Simulation summary

crystal  symmetry  case  functional  remark  result
ZrPtSi  Pnma  holes  r2SCAN with spin–orbit coupling  The undoped crystal's own electrons and holes change the coefficient by 10 μV/K or more up to 10²¹ per cm³ at 300 K, up to 10²¹ at 600 K and up to 10²¹ at 900 K, and the second set's often at heavier doping and lower temperature too. Those values, of which some even have their sign reversed, hang on the overlap, and on giving electrons and holes the same relaxation time. HSE06 gives these bands no gap  Seebeck coefficient at 900 K (doping 1e+18 per cm³) -19 μV/K; Seebeck coefficient at 900 K (doping 1e+19 per cm³) -18 μV/K; Seebeck coefficient at 900 K (doping 1e+20 per cm³) -11 μV/K; Seebeck coefficient at 900 K (doping 1e+21 per cm³) 44 μV/K
cubic Ca3AsN  -  mobile electrons  HSE06 with spin–orbit coupling  -  Seebeck coefficient at 900 K (doping 1e+18 per cm³) -582 μV/K; Seebeck coefficient at 900 K (doping 1e+19 per cm³) -385 μV/K; Seebeck coefficient at 900 K (doping 1e+20 per cm³) -199 μV/K; Seebeck coefficient at 900 K (doping 1e+21 per cm³) -64 μV/K
ordered Ba0.8Sr0.2SnO3  P4/mmm  holes  r2SCAN with spin–orbit coupling  -  Seebeck coefficient at 900 K (doping 1e+18 per cm³) 840 μV/K; Seebeck coefficient at 900 K (doping 1e+19 per cm³) 642 μV/K; Seebeck coefficient at 900 K (doping 1e+20 per cm³) 444 μV/K; Seebeck coefficient at 900 K (doping 1e+21 per cm³) 250 μV/K
ZnIn2TeS3  P1  mobile electrons  HSE06 with spin–orbit coupling  -  Seebeck coefficient at 900 K (doping 1e+18 per cm³) -438 μV/K; Seebeck coefficient at 900 K (doping 1e+19 per cm³) -247 μV/K; Seebeck coefficient at 900 K (doping 1e+20 per cm³) -100 μV/K
BaAg2SiTe3Se  P1  mobile electrons  HSE06 with spin–orbit coupling  -  Seebeck coefficient at 900 K (doping 1e+18 per cm³) -185 μV/K; Seebeck coefficient at 900 K (doping 1e+19 per cm³) -314 μV/K; Seebeck coefficient at 900 K (doping 1e+20 per cm³) -149 μV/K
CaNb2O4  Pbcm  mobile electrons  HSE06 with spin–orbit coupling  -  Seebeck coefficient at 900 K (doping 1e+18 per cm³) -757 μV/K; Seebeck coefficient at 900 K (doping 1e+19 per cm³) -559 μV/K; Seebeck coefficient at 900 K (doping 1e+20 per cm³) -362 μV/K; Seebeck coefficient at 900 K (doping 1e+21 per cm³) -172 μV/K
Ag3NbSe2S2  Cmm2  holes  r2SCAN with spin–orbit coupling  -  Seebeck coefficient at 900 K (doping 1e+18 per cm³) 726 μV/K; Seebeck coefficient at 900 K (doping 1e+19 per cm³) 528 μV/K; Seebeck coefficient at 900 K (doping 1e+20 per cm³) 333 μV/K; Seebeck coefficient at 900 K (doping 1e+21 per cm³) 149 μV/K
Ge4Te3S  P2/c  electrons  r2SCAN with spin–orbit coupling  The undoped crystal's own electrons and holes change the coefficient by 10 μV/K or more up to 10¹⁹ per cm³ at 600 K and up to 10²⁰ at 900 K, and the second set's often at heavier doping and lower temperature too. Those values, of which some even have their sign reversed, hang on the gap, and on giving electrons and holes the same relaxation time. r2SCAN usually makes a gap too narrow. HSE06 gives these bands a gap of 0.65 eV  Seebeck coefficient at 900 K (doping 1e+18 per cm³) 60 μV/K; Seebeck coefficient at 900 K (doping 1e+19 per cm³) -142 μV/K; Seebeck coefficient at 900 K (doping 1e+20 per cm³) -309 μV/K; Seebeck coefficient at 900 K (doping 1e+21 per cm³) -157 μV/K
Li3B7O12  P-1  holes  r2SCAN with spin–orbit coupling  The holes are so heavy that they may hop rather than move in bands, which the calculation assumes  Seebeck coefficient at 900 K (doping 1e+18 per cm³) 779 μV/K; Seebeck coefficient at 900 K (doping 1e+19 per cm³) 580 μV/K; Seebeck coefficient at 900 K (doping 1e+20 per cm³) 382 μV/K; Seebeck coefficient at 900 K (doping 1e+21 per cm³) 182 μV/K
NbCl4  C2/m  holes  r2SCAN with spin–orbit coupling  The undoped crystal's own electrons and holes change the coefficient by 10 μV/K or more up to 10¹⁹ per cm³ at 900 K, and the second set's often at heavier doping and lower temperature too. Those values, of which some even have their sign reversed, hang on the gap, and on giving electrons and holes the same relaxation time. r2SCAN usually makes a gap too narrow. HSE06 gives these bands a gap of 2.02 eV; The holes are so heavy that they may hop rather than move in bands, which the calculation assumes  Seebeck coefficient at 900 K (doping 1e+18 per cm³) -654 μV/K; Seebeck coefficient at 900 K (doping 1e+19 per cm³) 337 μV/K; Seebeck coefficient at 900 K (doping 1e+20 per cm³) 379 μV/K; Seebeck coefficient at 900 K (doping 1e+21 per cm³) 174 μV/K
LiSbS2  C2/c  holes  HSE06 with spin–orbit coupling  -  Seebeck coefficient at 900 K (doping 1e+18 per cm³) 443 μV/K; Seebeck coefficient at 900 K (doping 1e+19 per cm³) 302 μV/K; Seebeck coefficient at 900 K (doping 1e+20 per cm³) 137 μV/K
colquiriite-type LiSrAlF6  -  holes  HSE06 with spin–orbit coupling  The holes are so heavy that they may hop rather than move in bands, which the calculation assumes  Seebeck coefficient at 900 K (doping 1e+18 per cm³) 966 μV/K; Seebeck coefficient at 900 K (doping 1e+19 per cm³) 769 μV/K; Seebeck coefficient at 900 K (doping 1e+20 per cm³) 570 μV/K; Seebeck coefficient at 900 K (doping 1e+21 per cm³) 372 μV/K